At the BLYP level, the neutral point defect V_{Au} in AuZn in P6₃/mmc, #194 (32-atom host supercell) (remark: doubtful: the k-mesh, or the interpolation on it, may be too coarse) shows an average DOS within approximately ±0.4 eV of the Fermi level of 0.272 states/eV per atom.